DFT results

crystal, system, functional, remark, "d_min(Si–Ni), adsorbate Si to surface Ni [Å]", "d_min(H–Ni), adsorbate H to surface Ni [Å]", "d_min(I–Ni), adsorbate I to surface Ni [Å]", longest intra-adsorbate I-Si bond length [Å], longest intra-adsorbate Si-H bond length [Å]
SiH2I2 adsorbed on Ni-terminated δ-Ni2Si(100) (axes b < a < c) precovered with 5.7 CO per nm², 1.05 nm² cell, rev-vdW-DF2, "the layer rearranges into a higher form than its reference, and a lower one may exist; it may split as it lands", 2.28, 1.55, 2.52, 2.90, 1.80